First-principles data

V2Fe5 [I4/mmm, No. 139] by r²SCAN => E_form -0.07 eV atom⁻¹
FrMnF3 [R-3m, No. 166] by r2SCAN+U => E_form -2.96 eV atom⁻¹
Hf2PdAu6 [C2/m] by r²SCAN => E_form -0.44 eV atom⁻¹
La2MgAg3Zn4 [P-4m2, No. 115] by r²SCAN => E_form -0.25 eV atom⁻¹
Sr2PtO4 [Cmce, No. 64] by r²SCAN => E_form -2.10 eV atom⁻¹
Sr2AgGa4Ge3 [P-4m2, No. 115] by r²SCAN => E_form -0.35 eV atom⁻¹
LiEu3O4 [Pnma, No. 62] by r²SCAN => E_form -2.95 eV atom⁻¹
MnSe [Amm2] by r²SCAN => E_form -0.83 eV atom⁻¹ [experiment: MnSe (Fm-3m): formation enthalpy = -0.889 eV/atom]